Computed values

BEEF-vdW on rev-vdW-DF2 geometries run on bare Pt(111) substrate, ordered monolayer of the carboxylic acid C13H26O2 (R-COOH → RCOO* + ½ H2, R = dodecyl), grafting density 3.75 molecules/nm², 1 per simulation cell (remark: this kind of calculation missed its lab check; such changes were mostly too negative) finished: Φ_coated − Φ_uncoated = -1.69 eV
PBEsol (partly with r2SCAN force constants) + T-matrix and Boltzmann transport run on MgO, P(i), 1E20 defects/cc, defect charge -1, free-carrier scattering off (remark: the same calculation in r2SCAN missed its lab check on dopants that give free carriers; the defect's scattering is probably a little low) finished: 200 K lattice thermal conductivity = 41.3 W m⁻¹ K⁻¹, 400 K lattice thermal conductivity = 25.3 W m⁻¹ K⁻¹, 600 K lattice thermal conductivity = 17.9 W m⁻¹ K⁻¹
rev-vdW-DF2 run on the reaction Ru(Me-amd)2(CO)2* → Ru(CH3NC(CH3)NCH2)(Me-amd)(CO)2* + H* on Al-terminated RuAl(100) precovered with 13.6 H per nm², 1.61 nm² cell, Me-amd: N,N'-dimethylacetamidinate finished: stretched C-H bond length in the TS geometry (bond breaking) = 1.81 angstrom, rigid-slab imaginary frequency at the first-order saddle point, given as a positive number = 411 1/cm, Bader charge on the adsorbate in the transition state (net) = -3.74 e, ΔE_ZPE‡ for the forward reaction = -0.17 eV
r2SCAN run on In-Ga-O in the amorphous phase (In:Ga at. ratio 1:5), Ga atom (bonded to 5 O; 3.68 Å from the defect) at an O vacancy holding one H (charge -1; as H on metal; the missing O was bonded to 3 Ga; nearest metals Ga at 1.8 Å, Ga at 1.8 Å, Ga at 2.0 Å, Ga at 3.3 Å and Ga at 3.6 Å) (remark: not checked against measurements; a learned potential made the glass; metals trap two of the electrons, and in HSE06 such forms are almost never as stable as charge +1; without the cell's charged background, about 0.2 eV higher per unit of positive charge; with the core hole its sign may differ) finished: Ga 1s binding energy shift in the initial-state approximation, relative to the Ga mean in the pristine film = 0.26 eV, initial-state Ga 1s core-level binding energy shift relative to the same atom in the defect-free structure = -0.15 eV
ωB97M-V//ωB97X-D3(BJ) run on the gas-phase ion-pair formation e⁻ + Y(OH)(OiPr)2 → Y(OiPr)2⁺ + OH⁻ + e⁻ (remark: not checked against measurements) finished: thermochemical threshold at 0 K = 8.90 eV
optB88-vdW//rev-vdW-DF2 run on the reaction Ni(CO)* → Ni* + CO* on Ni-terminated δ-Ni2Si(100) (axes b < a < c) precovered with 15.3 Si per nm², 1.05 nm² cell (remark: this method puts whole depositions too far uphill; the surface itself rearranges) finished: reaction energy for separately adsorbed reactants and products = 0.73 eV
r2SCAN+rVV10 with HSE06 band edges run on gamma-InSe, Li(i), chemical potentials referenced to the elemental phases (remark: a lower state may be missing; not checked against measurements) finished: defect formation energy E^f for a mid-gap Fermi level = -1.40 eV, most stable charge state with the Fermi level at midgap = 1 e
r2SCAN+rVV10//rev-vdW-DF2 run on CH2/Mo(110) with 1.7 preadsorbed C6H5C2H5 per nm², 1.75 nm² cell, PhEt: ethylbenzene (remark: the same calculation in rev-vdW-DF2 missed its lab check on clean surfaces; the search may have missed a lower arrangement of the layer) finished: E_form using CH4 gas and H2 gas as references = 0.18 eV
PBEsol run on P42/nmc ZrO2 containing 6.25 cation% La, 6.25 cation% Sc and compensating vacancies on 3.12% of O sites, fully relaxed, single Zr28La2Sc2O62 SQS (remark: not checked against measurements; the tetragonal cell is distorted, and is tetragonal only on average; the cell is held, and may deform if free; the atoms moved further after the cell was relaxed, which leaves some stress) finished: tr(ε∞)/3 = 5.46
ωB97X-D3(BJ) run on initial complex of PtH3F3 with AlH3 on the gas-phase ligand-exchange pathway to PtH4F2 + AlH2F, triplet state finished: scissile Pt–F bond distance = 2.29 angstrom, Mayer bond order for the platinum–fluorine bond that undergoes cleavage in the reaction = 0.14, scissile Al–H bond distance = 1.80 angstrom, Mayer bond order for the aluminum–hydrogen bond that undergoes cleavage in the reaction = 0.51, Pt–H distance (bond formed in the reaction) = 4.31 angstrom, Mayer bond index of the Pt-H bond that the reaction creates = 0.00
HSE06 run on α-GeSe, Pd(i) finished: dNN(Pd–Ge) at q = +2 = 2.37 angstrom, dNN(Pd–Ge) at q = +1 = 2.39 angstrom, dNN(Pd–Ge) at q = 0 = 2.40 angstrom
r2SCAN + one-dimensional multiphonon theory with HSE06 coupling run on corundum (Al2O3), Ge(Al)-V(O), total spin moment of 0 μB in the +3 charge state and 1 μB in the +2 charge state, with a metastable structure in the +3 charge state (remark: one charge is never the lowest (negative U); the pair isn't bound at some charges; the repulsion is overstated; such values missed their lab check badly, and real capture can be far faster) finished: direct multiphonon hole capture cross-section at 300 K, charge state +2 = 4.7e-22 cm²
LDA on r2SCAN+rVV10 geometries run on a free-standing (001) film of 6 cation layers cut from polar orthorhombic (Pca21) ZrO2, polar axis c, 1×2 cell, with 1 × (F⁻ added on the positive face and O replaced by F on the negative face) per 53 Å² cell (remark: not checked against measurements; includes the effect of the field from its faces' net charge; rough, as the bare film leaves this phase) finished: ΔE per added surface charge pair vs. the bare slab (HF consumed, H2O released, ΔE < 0 is favorable) = -1.388 eV
HSE06 on r2SCAN geometries run on In-Zn-O in the amorphous phase (In:Zn at. ratio 1:5), O atom (bonded to 4 Zn; 3.78 Å from the defect) at an O vacancy (charge 0; the missing O was bonded to 1 In and 3 Zn; nearest metals Zn at 1.6 Å, Zn at 2.1 Å, Zn at 2.3 Å, In at 2.6 Å and Zn at 3.3 Å) (remark: such values missed their lab check; a learned potential made the glass) finished: ¹⁷O QCC (C_Q) = 1.38 MHz
HSE06 on r2SCAN geometries run on non-crystalline In–Ga–Zn oxide with [In]:[Ga]:[Zn] = 2:1:3, O atom (bonded to 1 In and 2 Zn; 3.84 Å from the defect) at an O vacancy (charge +2; the missing O was bonded to 2 In and 1 Zn; nearest metals Zn at 2.1 Å, In at 2.4 Å, In at 2.8 Å, Zn at 3.1 Å and Zn at 3.1 Å) (remark: such values missed their lab check; a learned potential made the glass; includes a lasting rearrangement of the glass) finished: ¹⁷O QCC (C_Q) = 4.40 MHz
r2SCAN+rVV10 run on a-SiO_x with x = 1.5 (simulation cell: Si44O66), reaction Si-O + HCl → Si-Cl + H-O of one molecule with one Si-O bond, at one 1.66 Å bond picked for a low transition state, with the attacked Si bonded to 2 O and 2 Si, and the leaving O to 2 Si at an angle of 145° to the bond, at the transition state (remark: the glass is a bond-switching model) finished: attacked-Si Bader charge = 1.64 e, net Bader charge on the departing O = -1.49 e, Bader charge on the Cl atom of the molecule = -0.72 e, atoms-in-molecules (AIM) net charge of the transferred hydrogen = 0.66 e
PBEsol ΔSCF on r2SCAN geometries run on ordered Hf0.5Zr0.5O2 (Pc), La(Hf)-W(Hf), polar orthorhombic phase, Hf and Zr in alternate (001) planes, charge +1, atom: O with 1 W at 1.81 Å, 1 Zr at 2.34 Å and 1 La at 2.49 Å, 1.8 Å from the defect (remark: such values missed their lab check) finished: oxygen 1s core-electron binding energy minus its value at the same site in the defect-free lattice = 1.11 eV, ΔEB(O 1s) relative to the perfect-crystal O site average = 0.88 eV
r2SCAN run on CuAu-I ordered In0.5Ga0.5As, S(As)-H(i), In and Ga in alternate (001) planes (the real alloy is mostly random), charge 0, atom: S with 1 Ga at 2.36 Å and 2 In at 2.57 Å, part of the defect finished: ground-state partial charge on sulfur from Bader analysis = -0.85 e
RPBE//rev-vdW-DF2 run on Mo(NH3)I3* dissociation to Mo(NH2)I3* and H* on the Mo/N termination of β-Mo2N(001) (remark: close to its periodic image, so may depend on the cell's size; only an estimate, as no saddle converged) finished: activation energy from the adsorbed reactant = 0.60 eV
r2SCAN run on Si3Ti5 (P63/mcm), Mn5Si3-type, uniaxial tension along [10-10], other stress components relaxed finished: lateral strain ε_lat parallel to [-12-10] at 15% axial extension = -4.0 %, lateral strain ε_lat parallel to [-12-10] at 17.5% axial extension = -4.7 %
r2SCAN run on hydrogen at the coincidence-lattice interface of copper (111) with the nitrogen-terminated (0001) face of WC-type TaN, most stable interstitial site, 0.66 nm² per solute atom, 4:3 coincidence of surface unit cells, 30° in-plane rotation, strain in TaN of -0.6% and -0.6% (remark: not checked against measurements; an idealized interface, with no sites tried inside the TaN) finished: solute segregation energy, referenced to an interstitial site in bulk Cu (negative values favour segregation) = 0.00 eV
HISS run on C (Fd-3m), substitutional Mn impurity, net spin 2 μB at charge +1 and 1 μB at charge 0 (remark: this method missed its lab check) finished: charge-state transition level (+/0) referenced to the VBM = 1.62 eV, charge-state transition level (+/0) under the CBM = 4.39 eV
PBEsol ΔSCF on r2SCAN geometries run on rhombohedral AlLaO3 (R-3c), Hf(Al)-N(O), charge +2, atom: O with 1 N at 1.55 Å, 1 Al at 1.87 Å and 4 La at 2.47 to 3.22 Å, 1.5 Å from the defect (remark: such values missed their lab check; less sure, as charge may have moved towards the hole) finished: O 1s core-level shift relative to the perfect crystal = 2.37 eV
HSE06 ΔSCF on r2SCAN geometries run on non-crystalline In–Ga–Zn oxide with [In]:[Ga]:[Zn] = 5:1:3, Ga atom (neighbours O at 1.80, 1.85, 1.87 and 1.89 Å; nearest metal Ga at 3.25 Å; 2.45 Å from the defect) at interstitial H (charge +1; as a hydroxyl; nearest metals In at 2.5 Å, Ga at 2.5 Å, Zn at 2.9 Å, In at 2.9 Å and In at 3.1 Å) (remark: not checked against measurements; a learned potential made the glass; includes a lasting rearrangement of the glass; without the cell's charged background, about 0.2 eV higher per unit of positive charge) finished: Ga 2p core-level binding energy shift relative to the Ga average in the defect-free film = 0.32 eV
BEEF-vdW on rev-vdW-DF2 geometries run on α-quartz SiO2(0001) with 9.7 geminal silanols per nm², ordered monolayer of the aminosilane C11H19NSi (O-H* + R-SiMe2(NMe2) → O-SiMe2R* + HNMe2, R = benzyl), 3.25 molecules per nm², 2 per cell (remark: this kind of calculation missed its lab check; such changes were mostly too negative) finished: work function shift ΔΦ on coating (vacuum-level step, excluding band bending) = -1.09 eV
PBEsol ΔSCF on r2SCAN+rVV10 geometries run on a-HfO2 with OH coverage of 6.7 nm⁻², N atom (in C8H24N4Ta; bonded to 2 C and Ta, and to Hf of the surface) of the adsorbed product of the step O-H* + Ta(NMe2)5 → O-Ta(NMe2)4* + HNMe2, adsorbed at a surface density of 0.84 × 10¹⁴ per cm² (remark: its lab check passed, but had no case like this; one small patch, and a learned potential made the glass; the product may have lower forms) finished: N 1s BE (vs. E_vac of the adsorbate-free surface, one-point calibration to experiment) = 402.98 eV
DD-r2SCAN run on zircon-type O4SiZr, F(O)-V(O), ground-state configuration in each charge state (remark: not checked against measurements) finished: charge-state -1 relaxation volume, Fermi level pinned to the valence band edge = 0.0 Å3, ΔV_rel (q = -1, EF = EC) = -4.3 Å3, sensitivity of the defect formation energy to biaxial tensile strain in the (001) plane, charge state -1, electron chemical potential at the VBM = -4 meV/%, strain derivative of the defect formation energy for uniaxial stress along [100] (tensile strain positive), charge state -1, EF at the VBM, minimum over defect orientations = -22 meV/%, max ∂E_form/∂ε for [100] uniaxial stress, tension positive, maximum taken over orientations, charge state q = -1, εF = VBM = 18 meV/%
ωB97M-V/C-PCM//B3LYP-D4 with no outer waters and a literature proton hydration energy run on [Ce(C2H6O7P2)(H2O)6]⁺(aq) = [Ce(C2H5O7P2)(H2O)6](aq) + H⁺(aq), ligand, in any protonation state: 1-hydroxyethane-1,1-diphosphonate (remark: the same calculation in ωB97M-V/SMD missed its lab check) finished: acid dissociation exponent at 25 °C = 3.8
rev-vdW-DF2//r2SCAN+rVV10 run on Hf(NMe2)4 adsorbed on fluorinated wurtzite ZnO(0001), with 5.6 bridging F per nm², intact molecule, surface coverage 0.92 nm^-2 (remark: not checked against measurements; the gap nearly closes, so it's sensitive to the cell and method; the slab has an unscreened polarization field; a bond of the surface opens) finished: Ead (negative values indicate attraction to the surface) = -3.28 eV
HSE06 run on regular N atom (as a self-trapping site) near the interface of SiO2 on Si3N4, 3.1 Å into the amorphous Si3N4 from interface 1, at a site bonded to 3 Si, Fermi level at the VBM of amorphous Si3N4 (remark: one site in one model; not checked against measurements) finished: E_f(q = 0) relative to the neutral as-built site = 0.00 eV, E_f(q = -1) relative to the neutral as-built site = 3.36 eV, E_f(q = -2) relative to the neutral as-built site = 7.22 eV
ωB97M-V/SMD//B3LYP-D4 run on the aqueous cleavage of the Si-N bond of SiF2-NH in the ring SiF2NH(SiH2NH)2 (a cluster model of silicon nitride) by water (helped by H3PO4), 3 further explicit waters, etchant at 1 mol/L, associative path (remark: this method missed its lab check; the vibrations don't confirm a saddle) finished: Gibbs free energy change at 25 °C from the separated reactants to transition state 1 (Si-O bond-forming step) = 43.7 kJ mol⁻¹
r2SCAN run on LiNbO3 (R3c), (10-11) surface, LiNbO3-type structure, 16.9 Å slab, with a stepped cut in a cell of 5.50 × 9.11 Å at 94°, on one of the slab's two faces, for the O atom 0.10 Å below the outermost atom (remark: may depend on the slab's thickness; the slab may have begun to change phase, so it may depend on the thickness) finished: net Bader charge = -1.20 e, shortest O-Nb interatomic distance = 1.804 angstrom